Computed values

We ran r2SCAN+rVV10 on the (0001) surface of Ca2Hg5Cd5O10(OH)2Cl2 (space group R3m) and found that its VBM depth below vacuum (semi-local functional) is 8.06 eV and its semi-local DFT electron affinity (EA) is 6.53 eV.

When the (1 0 0) surface of RbTaNb2O8 (space group P2/c, monoclinic) is calculated with r2SCAN+rVV10, the VBM depth below vacuum (semi-local functional) is 3.72 eV and the semi-local DFT electron affinity (EA) is -0.27 eV.

When the (0 1 1) surface of ZnCrO4 (space group Cmcm, orthorhombic) is calculated with r2SCAN+rVV10, the VBM depth below vacuum (semi-local functional) is 8.11 eV and the semi-local DFT electron affinity (EA) is 5.92 eV.

We ran r2SCAN+rVV10 on the (0 1 0) surface of ordered Cs0.5Rb0.5Se (space group Pmc21, orthorhombic) and found that its VBM depth below vacuum (semi-local functional) is 2.56 eV and its semi-local DFT electron affinity (EA) is 1.03 eV.

We ran r2SCAN+rVV10 on the (0 0 1) surface of RbLiBa2Th4CO3F12 (space group Cmmm, orthorhombic) and found that its VBM depth below vacuum (semi-local functional) is 1.01 eV and its semi-local DFT electron affinity (EA) is -2.17 eV.

We ran r2SCAN+rVV10 on the (0001) surface of Ga2Al2Ge4TeSe3 (space group R3m, rhombohedral) (against: TiO2) (remark: from the mean of two unlike faces) and found that its VBM depth below vacuum (semi-local functional) is 4.87 eV and its semi-local DFT electron affinity (EA) is 4.00 eV.

When the (0 0 1) surface of BaSiN2 (space group Cmce, orthorhombic) is calculated with r2SCAN+rVV10, the VBM depth below vacuum (semi-local functional) is 3.59 eV and the semi-local DFT electron affinity (EA) is 0.19 eV.

We ran r²SCAN on the (10-1) surface of Sc2ZrO5 (space group C2/c) (against: GaAs) (remark: about 0.6 eV more on a face of like energy) and found that its VBM depth below vacuum (semi-local functional) is 7.22 eV and its semi-local DFT electron affinity (EA) is 2.81 eV.

When the (0001) surface of Rb2K4SeS2 (space group P-3m1, trigonal) is calculated with r²SCAN (remark: about 0.4 eV more on a face of like energy), the VBM depth below vacuum (semi-local functional) is 2.98 eV and the semi-local DFT electron affinity (EA) is 0.48 eV.

We ran r2SCAN+rVV10 on the (2 1 1) surface of Ba4Al6O12Te (space group I-43m, cubic) (remark: from the mean of two faces 0.5 eV apart) and found that its VBM depth below vacuum (semi-local functional) is 4.93 eV and its semi-local DFT electron affinity (EA) is 1.76 eV.

We ran r²SCAN on the (0 1 0) surface of LiGaTe2 (space group Pna21, orthorhombic) (against: water) and found that its VBM depth below vacuum (semi-local functional) is 5.68 eV and its semi-local DFT electron affinity (EA) is 3.68 eV.

When the (1 0 0) surface of PbTiO4 (space group Pca21, orthorhombic) is calculated with r2SCAN+rVV10, the VBM depth below vacuum (semi-local functional) is 7.66 eV and the semi-local DFT electron affinity (EA) is 6.03 eV.